According to DFT-r2SCAN, an In atom (bonded to 6 O; 2.98 Å from the defect) at interstitial H (charge +1; as a hydroxyl; nearest metals In at 2.4 Å, In at 2.4 Å, In at 2.7 Å, Ga at 2.7 Å and Ga at 2.9 Å) in non-crystalline In-Ga oxide of metal composition In:Ga = 2:1 (remark: such values missed their lab check, which had only other elements; a learned potential made the glass) has a ¹¹⁵In C_Q of 123 MHz and an electric-field-gradient (EFG) asymmetry η of 0.35. At the r2SCAN with semicore states level, an In atom (bonded to 6 O at 2.09 to 2.23 Å) in amorphous In2O3 (defect-free, quenched sample 5) (remark: such values missed their lab check, which had only other elements; a learned potential made the glass) shows a ¹¹⁵In C_Q of -142 MHz. According to r2SCAN with semicore states, an In atom (bonded to 5 O at 2.03 to 2.25 Å) in amorphous oxide with a metal composition of In:Ga:Zn = 5:1:6 (defect-free, quenched sample 6) (remark: such values missed their lab check, which had only other elements; a learned potential made the glass) has a ¹¹⁵In C_Q of -221 MHz. At the LAK on r2SCAN geometries level, an In atom (bonded to 5 O at 2.04 to 2.32 Å) in amorphous oxide with a metal composition of In:Ga:Zn = 10:1:1 (defect-free, quenched sample 6) (remark: such values missed their lab check, which had only other elements; a learned potential made the glass) shows a ¹¹⁵In C_Q of -194 MHz. According to HSE06 on r2SCAN geometries, an In atom (bonded to 5 O; to 4 O without the defect; 3.62 Å from the defect) at interstitial H (charge -1; as H on metal; nearest metals Ga at 1.6 Å, In at 2.3 Å, In at 3.0 Å, Ga at 3.4 Å and In at 3.5 Å) in non-crystalline In-Ga oxide of metal composition In:Ga = 3:1 (remark: such values missed their lab check, which had only other elements; a learned potential made the glass; usually not the lowest form at this charge; includes a lasting rearrangement of the glass) has a ¹¹⁵In C_Q of -263 MHz. According to DFT-r2SCAN, an In atom (bonded to 5 O; to 6 O without the defect; 2.25 Å from the defect) at an O vacancy (charge 0; the missing O was bonded to 3 In and 1 Ga; nearest metals In at 1.7 Å, Ga at 1.8 Å, In at 2.2 Å, In at 2.6 Å and Ga at 3.0 Å) in non-crystalline In-Ga oxide of metal composition In:Ga = 1:1 (remark: such values missed their lab check, which had only other elements; a learned potential made the glass; the sign means little, as η is near 1) has a ¹¹⁵In C_Q of 232 MHz and an electric-field-gradient (EFG) asymmetry η of 0.99. At the r2SCAN with semicore states level, an In atom (bonded to 6 O at 2.12 to 2.25 Å) in amorphous oxide with a metal composition of In:Ga:Zn = 3:2:1 (defect-free, quenched sample 4) (remark: such values missed their lab check, which had only other elements; a learned potential made the glass) shows a ¹¹⁵In C_Q of -133 MHz. At the LAK on r2SCAN geometries level, an In atom (bonded to 5 O; to 6 O without the defect; 2.39 Å from the defect) at an O vacancy (charge 0; the missing O was bonded to 4 In; nearest metals In at 1.7 Å, In at 2.4 Å, In at 2.5 Å, In at 2.8 Å and Zn at 3.7 Å) in non-crystalline In-Zn oxide of metal composition In:Zn = 2:1 (remark: such values missed their lab check, which had only other elements; a learned potential made the glass; includes a lasting rearrangement of the glass) shows a ¹¹⁵In C_Q of -72 MHz.